Formula & Symmetry & Case & Method & Remark & Result \\
\hline
baddeleyite-type hafnium(IV) oxide & - & complex formed by substitutional tin on the hafnium site and substitutional lutetium on the hafnium site (Sn$_{Hf}$–Lu$_{Hf}$), charge +1, spin 1, about C1 symmetry, nucleus: O with 1 Sn at 2.01 Å, 1 Hf at 2.10 Å, 1 O at 2.26 Å and 1 Lu at 2.38 Å, 2.98 Å from the atom with the most spin & DD-PBE0 on HSE06 geometries & - & isotropic hyperfine parameter a for ¹⁷O -18.8 MHz; anisotropic ¹⁷O hyperfine coupling constant b (A∥ = a + 2b) -28.0 MHz; ¹⁷O quadrupolar coupling constant C$_Q$ 6.41 MHz; N↑ − N↓ in the atom's Voronoi cell 0.356 electrons \\
O vacancy near the interface of SiO$_2$ on the polar faces of Al$_{0.25}$Ga$_{0.75}$N & - & interface 2, Al$_{0.25}$Ga$_{0.75}$N (000-1) (N face)/amorphous SiO$_2$, d = 2.7 Å into the SiO$_2$, site bonded to 2 Si atoms & TASK & one site in one model; shallow levels aren't counted; includes a wider rearrangement of the stack & charge state with minimum formation energy at the Al$_{0.25}$Ga$_{0.75}$N VBM 2 e; charge state with the lowest formation energy for E$_F$ at the CBM of Al$_{0.25}$Ga$_{0.75}$N 0.00 e \\
H-terminated Si(100)-(2×1) (one H per dimer atom) & - & etch step H2O2(g) → H2O (near the surface, with no covalent bond to it) + O (on a further Si and a further Si), with the surface's Si-Si parted (the first reaction of H2O2 near the Si-Si dimer bond of (*Si)2(*SiH)SiH; biaxially strained by -2%), computational cell spanning 1.14 nm² in the surface plane & transition-state theory on RPBE//r2SCAN+rVV10 & r2SCAN+rVV10 missed its lab check on barriers; another bond may react more easily & log base 10 of the number of barrier crossings per second per open site from the gas at 25 °C and 1 Torr -12.2; log base 10 of the number of barrier crossings per second per open site from the gas at 250 °C and 1 Torr -6.1; log base 10 of the number of barrier crossings per second per open site from the gas at 600 °C and 1 Torr -2.6 \\
hafnium zirconate & Pc, #7 & complex formed by substitutional tungsten on the hafnium site and substitutional magnesium on the hafnium site (W$_{Hf}$–Mg$_{Hf}$), polar orthorhombic phase, Hf and Zr in alternate (001) planes, charge -1, spin 1/2, about C1 symmetry, nucleus: O with 1 W at 2.06 Å, 2 Zr at 2.17 to 2.30 Å and 1 Hf at 2.29 Å, 2.06 Å from the atom with the most spin & r2SCAN on HSE06 geometries & in a test radical the isotropic part was over 25% off the all-electron value & isotropic hyperfine parameter a for ¹⁷O -3.75 MHz; anisotropic ¹⁷O hyperfine coupling constant b (A∥ = a + 2b) -4.77 MHz \\